Computed values

## Si6SnGe5 in P31m
DFT-PBE results
effective mass of electrons: 0.12 m0